Task: estimate the r²SCAN+D3(BJ) result for AgCu2PS4 in Pmn21 (remark: doubtful: it includes the strain energy of another functional's geometry).
Answer: formation energy -0.4 eV/atom